Simulation summary

r²SCAN gives the neutral V_Y defect in In2RhY (Cmcm, No. 63) (under yttrium-rich conditions) a defect formation enthalpy ΔHf of 2.93 eV.
BEEF-vdW, on RPBE's structures gives the (101) surface of TmRhZn (Pnma) (slab: large) a C adsorption energy (BEEF-vdW) of 2.53 eV.
r²SCAN predicts that Sc6SbSe5 (C2/m, No. 12) has an elongation of the equilibrium morphology of 1, a flatness of the Wulff construction of 1.128, a surface area fraction of the dominant form on the equilibrium crystal shape of 64 %, a ⟨γ⟩_Wulff of 0.49 J/m², a formation energy at a particle size of 5 nm of -1.584 eV atom⁻¹ and a Wulff shape sphericity Ψ of 0.80.
r²SCAN predicts that GaPtTm (Pnma, No. 62) (remark: 4f moments left out) has a net spin moment of 0.00 Bohr magnetons per atom.
r2SCAN+rVV10 gives MoHfO4 (P21/c, No. 14) a theoretical density of 8.02 g/cm3, a signed distance to the hull of all other phases (positive above) of 42 meV per atom, a cohesive energy (E_coh) of 6.98 eV atom⁻¹ and an electronic DOS g(EF) of 0.10 per eV per atom.
r²SCAN predicts that CuGeAsSe (Pca21) has a theoretical density of 5.54 g/cm3, a signed distance to the hull of all other phases (positive above) of 7 meV per atom and a cohesive energy (E_coh) of 3.47 eV atom⁻¹.
r2SCAN+rVV10 gives the (1 0 1) surface plane of Y3CsO5 (Pnma, No. 62) a surface formation energy of 0.77 J/m².
r2SCAN+rVV10 predicts that InSnS3 (P-31m) has a modulus of rigidity of 11 GPa and a Young's modulus (Y) of 29 GPa.
G0W0@r2SCAN gives rhombohedral Al4C3 a theoretical Eg,dir − Eg (G0W0, no excitonic effects) of 0.72 eV.
r2SCAN+U gives Mn8Ba8O21 (Pm, No. 6) a theoretical energy band gap of 1.52 eV.
HSE predicts that In2SeS (P3m1, No. 156) has a theoretical minimum direct band gap of 1.88 eV and a theoretical band gap with SOC of 0.94 eV.
r²SCAN predicts that Ti8C5 (R-3m, No. 166) has a surface energy for the energetically favored orientation and termination of 1.95 J/m² and a work function Φ for the most stable facet and termination of 3.63 eV.